Simulation summary

Compound; Space group; Theory; Density of states within about 0.2 eV of the Fermi level [states/eV per atom]
Au₆Al; R3̄; DFT (r2SCAN); 0.270